Calculated properties

r2SCAN+D3(BJ) predicts that ZrTiTe6 in P-1 has a theoretical density of 6.638 g/cm3, an average distance from each atom to its closest neighbor of 2.837 Å, a lattice parameter a of 7.012 Å, a b lattice parameter of 7.034 Å, a c-axis lattice parameter of 10.81 Å and a mean separation ⟨d⟩ between zirconium and its 8 closest neighbors of 2.994 Å.
r2SCAN predicts that Ca₃NiMnO₆ in R3̄c (remark: not the ground state) has a theoretical density of 4.337 g/cm3, an average distance from each atom to its closest neighbor of 2.045 Å, a lattice parameter a of 9.125 Å, a c-axis lattice parameter of 10.51 Å and a mean separation ⟨d⟩ between nickel and its 6 closest neighbors of 2.126 Å. Experiment gives it a = 9.096, c = 10.567 Å (K4CdCl6 type).